- Pmc21 MgZnO$_2$ doped with 1.3×10^21 cm^-3 Cl on O sites (3.12% substitution), ordered alloy, periodic array of neutral dopants, site beside 2 Mg and 2 Zn, at the undoped r2SCAN lattice, site symmetry m, no spin-orbit coupling: LAK on r²SCAN geometries (remark: the same calculation in HSE06 missed its lab check; another form is close in energy, and other methods may prefer it) rigid-band electron optical mass along [100] of the dopant-free host at the same carrier concentration 0.496 mₑ, m*$_{opt}$ along b (rigid-band model of the undoped host at the same electron density) 0.514 mₑ, c-axis electron conductivity mass of the pristine host under equivalent rigid-band n-type doping 0.505 mₑ